Calculated properties

Within PET-OMAD-S (machine-learned potential), Ca2Ag (I4/mmm) is found to have a Voigt–Reuss–Hill shear modulus of 13.78 GPa, a VRH Young's modulus of 35.50 GPa, an elastic modulus C$_{11}$ of 47.81 GPa, an elastic modulus C$_{12}$ of 16.93 GPa, an elastic modulus C$_{13}$ of 20.13 GPa and an elastic modulus C$_{33}$ of 41.41 GPa.
AuCo$_{2}$MnN (P4/mmm, no. 123) was studied in PET-OMat-S (machine-learned potential), where its Voigt–Reuss–Hill shear modulus equals 80.93 GPa, its VRH Young's modulus equals 209.6 GPa, its elastic modulus C$_{11}$ equals 307.7 GPa, its elastic modulus C$_{12}$ equals 148.3 GPa, its elastic modulus C$_{13}$ equals 99.76 GPa and its elastic modulus C$_{33}$ equals 243.1 GPa.
SnGeSeTe (P2$_1$/m) was studied in DFT (LDA), where its Voigt–Reuss–Hill shear modulus equals 20.17 GPa, its VRH Young's modulus equals 50.76 GPa and its polycrystalline Poisson's ratio ν (Hill average) equals 0.258.
InScZnO4 (R3m) was studied in SevenNet-0 (machine-learned potential), where its Voigt–Reuss–Hill shear modulus equals 48.39 GPa, its VRH Young's modulus equals 130.8 GPa, its elastic modulus C$_{11}$ equals 235.5 GPa, its elastic modulus C$_{12}$ equals 148.2 GPa, its elastic modulus C$_{13}$ equals 91.92 GPa and its elastic modulus C$_{33}$ equals 202.3 GPa.
Within SevenNet-0+D3(BJ) (machine-learned potential), Ag$_2$Zn$_2$In$_2$Se$_5$S (P1) is found to have a Voigt–Reuss–Hill shear modulus of 10.72 GPa, a VRH Young's modulus of 30.09 GPa, a maximum zone-centre vibrational frequency of the computational cell of 271.9 1/cm, an energy relative to the composition-weighted average of AgZnInS$_3$ and AgZnInSe$_3$ in their Cm forms of 1.749 meV per atom, a polycrystalline Poisson's ratio ν (Hill average) of 0.404 and a longitudinal wave speed c$_L$ in a polycrystal of 3.486 km s⁻¹.
Within SevenNet-l3i5 (machine-learned potential), BNT (Pmm2) is found to have a Voigt–Reuss–Hill shear modulus of 28.59 GPa, a VRH Young's modulus of 74.18 GPa, a polycrystalline Poisson's ratio ν (Hill average) of 0.297, a longitudinal wave speed c$_L$ in a polycrystal of 4.325 km s⁻¹, an aggregate shear-wave velocity V$_S$ of 2.324 km s⁻¹ and a Debye temperature from elastic constants of 326.1 K.
Within Stillinger-Weber (force field), Hg3Zn2Se5 (R3m) is found to have a Voigt–Reuss–Hill shear modulus of 21.93 GPa, a VRH Young's modulus of 58.39 GPa, an elastic modulus C$_{11}$ of 96.25 GPa, an elastic modulus C$_{12}$ of 45.42 GPa, an elastic modulus C$_{13}$ of 38.30 GPa and an elastic modulus C$_{33}$ of 85.42 GPa.
Within PET-OMat-S (machine-learned potential), Sc2RuZn2 (I4/mmm) is found to have a Voigt–Reuss–Hill shear modulus of 40.33 GPa, a VRH Young's modulus of 106.2 GPa, an elastic modulus C$_{11}$ of 164.7 GPa, an elastic modulus C$_{12}$ of 60.81 GPa, an elastic modulus C$_{13}$ of 82.76 GPa and an elastic modulus C$_{33}$ of 102.6 GPa.
LiCuP$_2$ (C2/m) was studied in DFT-PBEsol, where its Voigt–Reuss–Hill shear modulus equals 23.05 GPa, its VRH Young's modulus equals 58.08 GPa, its polycrystalline Poisson's ratio ν (Hill average) equals 0.260, its longitudinal wave speed c$_L$ in a polycrystal equals 4.694 km s⁻¹, its aggregate shear-wave velocity V$_S$ equals 2.673 km s⁻¹ and its Debye temperature from elastic constants equals 343.7 K.
Y3Tl3S3TeSe2 (Cm) was studied in MACE-MPA-0 (machine-learned potential), where its Voigt–Reuss–Hill shear modulus equals 15.95 GPa, its VRH Young's modulus equals 40.82 GPa, its maximum zone-centre vibrational frequency of the computational cell equals 227.2 1/cm, its polycrystalline Poisson's ratio ν (Hill average) equals 0.279, its longitudinal wave speed c$_L$ in a polycrystal equals 2.964 km s⁻¹ and its aggregate shear-wave velocity V$_S$ equals 1.640 km s⁻¹.
Within MACE-MPA-0 (machine-learned potential), BaSc$_2$O$_2$ (I4/mmm) is found to have a Voigt–Reuss–Hill shear modulus of 22.49 GPa, a VRH Young's modulus of 54.98 GPa, an elastic modulus C$_{11}$ of 88.20 GPa, an elastic modulus C$_{12}$ of 31.80 GPa, an elastic modulus C$_{13}$ of 19.70 GPa and an elastic modulus C$_{33}$ of 29.13 GPa.
Within PET-MAD-S 1.6 (machine-learned potential), Mo$_4$AlGeC$_2$ (P$\bar{6}$m2) is found to have a Voigt–Reuss–Hill shear modulus of 99.93 GPa, a VRH Young's modulus of 250.8 GPa, an elastic modulus C$_{11}$ of 281.7 GPa, an elastic modulus C$_{12}$ of 98.74 GPa, an elastic modulus C$_{13}$ of 121.2 GPa and an elastic modulus C$_{33}$ of 292.4 GPa.
Within PET-OMAD-S (machine-learned potential), defect chalcopyrite HgAl$_2$Te$_4$ is found to have a Voigt–Reuss–Hill shear modulus of 17.55 GPa, a VRH Young's modulus of 43.73 GPa, an elastic modulus C$_{11}$ of 41.89 GPa, an elastic modulus C$_{12}$ of 17.43 GPa, an elastic modulus C$_{13}$ of 23.66 GPa and an elastic modulus C$_{33}$ of 47.22 GPa.
Within PET-OMAD-S (machine-learned potential), Ca3MgAg5La3 (Imm2) is found to have a Voigt–Reuss–Hill shear modulus of 17.87 GPa, a VRH Young's modulus of 47.27 GPa, a maximum zone-centre vibrational frequency of the computational cell of 207.5 1/cm, an energy relative to the composition-weighted average of CaMg$_2$La and CaAg$_2$La in their Fm$\bar{3}$m forms of 4.519 meV per atom, a polycrystalline Poisson's ratio ν (Hill average) of 0.322 and a longitudinal wave speed c$_L$ in a polycrystal of 3.436 km s⁻¹.
ordered InTe$_{0.5}$Se$_{0.5}$ (R3m) was studied in PBEsol+D3, where its Voigt–Reuss–Hill shear modulus equals 15.68 GPa, its VRH Young's modulus equals 40.43 GPa, its elastic modulus C$_{11}$ equals 61.01 GPa, its elastic modulus C$_{12}$ equals 21.76 GPa, its elastic modulus C$_{13}$ equals 20.09 GPa and its elastic modulus C$_{33}$ equals 45.54 GPa.
Cs2NaIrO6 (Fm-3m) was studied in DFT-PBEsol, where its Voigt–Reuss–Hill shear modulus equals 22.77 GPa, its VRH Young's modulus equals 58.14 GPa, its elastic modulus C$_{11}$ equals 67.08 GPa, its elastic modulus C$_{12}$ equals 31.56 GPa and its elastic modulus C$_{44}$ equals 26.89 GPa.